DFT results

With SOGGA, we obtain for monoclinic Mg-Pt-Ni compound Mg8Pt2Ni(110) surface [C2/m] (d_slab = 12.8 Å) an electronic DOS in a window of about ±0.2 eV centered on the Fermi energy of 0.397 states/eV per atom. With LDA, we obtain for tetragonal Ca-Rh-Bi compound CaRhBi2 [P4/nmm] an electronic DOS in a window of about ±0.2 eV centered on the Fermi energy of 0.714 states/eV per atom. With MS-PBEl, we obtain for the (110) surface of NbAu4Ag [P4/mmm] (8.1 Å film) an electronic DOS in a window of about ±0.2 eV centered on the Fermi energy of 0.606 states/eV per atom. With r2SCAN, we obtain for hexagonal Pd-In compound Pd3In(0001) surface [P63/mmc] (d_slab = 15.9 Å) (remark: doubtful) an electronic DOS in a window of about ±0.2 eV centered on the Fermi energy of 0.639 states/eV per atom. With LDA, we obtain for body-centered tetragonal gallium(110) surface (d_slab = 10.0 Å) (remark: doubtful) an electronic DOS in a window of about ±0.2 eV centered on the Fermi energy of 0.555 states/eV per atom. Calculations on hexagonal Y-Ag-Sn compound YAgSn(10-10) surface [P63mc] (d_slab = 16.2 Å) with r2SCAN yield an electronic DOS in a window of about ±0.2 eV centered on the Fermi energy of 0.349 states/eV per atom. With PBEsol, we obtain for rhombohedral Zr2AlN (zirconium aluminum nitride) [R-3m] an electronic DOS in a window of about ±0.2 eV centered on the Fermi energy of 0.376 states/eV per atom and a Fermi-surface average of v_F of 4.389 10⁵ m/s. With r2SCAN+SOC, we obtain for the (100) facet of tetragonal MgLa2P2 (magnesium lanthanum phosphide) [P4/mbm] (d_slab = 11.5 Å) an electronic DOS in a window of about ±0.2 eV centered on the Fermi energy of 0.354 states/eV per atom. With r2SCAN, we obtain for the (100) facet of tetragonal SrIr2SnSb (strontium iridium tin antimonide) [P4/nmm] (d_slab = 4.4 Å) an electronic DOS in a window of about ±0.2 eV centered on the Fermi energy of 0.584 states/eV per atom. Calculations on a (001) surface slab of Ti-Rh compound TiRh (roughly 8 angstroms thick) with PBEsol yield an electronic DOS in a window of about ±0.2 eV centered on the Fermi energy of 0.847 states/eV per atom. With r2SCAN+SOC, we obtain for the (110) surface of Y5CuTe4 [I4/m] (20.1 Å film) (remark: doubtful: the average over energy may be far from the value at the Fermi level itself, and can even change the other way) an electronic DOS in a window of about ±0.2 eV centered on the Fermi energy of 0.395 states/eV per atom. Calculations on the (11-20) facet of hexagonal NbInS2 (niobium indium sulfide) [P-6m2] (d_slab = 4.9 Å) with r2SCAN yield an electronic DOS in a window of about ±0.2 eV centered on the Fermi energy of 0.297 states/eV per atom. Calculations on tetragonal Ba-Ir-Ga-Sn compound BaIr2GaSn [P4/nmm] with r2SCAN yield an electronic DOS in a window of about ±0.2 eV centered on the Fermi energy of 0.407 states/eV per atom. Calculations on orthorhombic Ag2AsS3(010) surface [Imm2] (d_slab = 11.4 Å) with HSE06 yield an electronic DOS in a window of about ±0.2 eV centered on the Fermi energy of 0.102 states/eV per atom. With mBEEF, we obtain for cubic Cs2TcBr6 (cesium technetium bromide) [Fm-3m] an electronic DOS in a window of about ±0.2 eV centered on the Fermi energy of 1.664 states/eV per atom. With EV93, we obtain for a (100) surface slab of Ti-Al compound Ti2Al3 (approximately 8 Å thick, {110} in cubic notation) an electronic DOS in a window of about ±0.2 eV centered on the Fermi energy of 0.760 states/eV per atom.